DFT (PBEsol) predicts that CrTiCN (space group R3m) (at 7.5 GPa) has a mean atomic volume of 8.7 Å3/atom.
PET-MAD-S 1.6 (machine-learned potential) gives PdAuAgSn2 (space group P3m1) a formation energy from the elements of -0.10 eV per atom.
r2SCAN meta-GGA gives CaLaNiCu (space group Amm2) a lattice parameter along the a axis of 4.136 Å, a cell parameter along the b axis of 4.010 Å, a c of 11.20 Å, a ρ of 5.386 g cm⁻³, a ⟨d_NN⟩ of 2.760 Å and a shortest Ni–X distance (X in the first shell) of 2.525 Å.
AM05 predicts that Cu1 Nb1 (space group P4/mmm, #123) has a softest optical mode frequency at q = 0 (negative if unstable) of 183.0 cm^-1.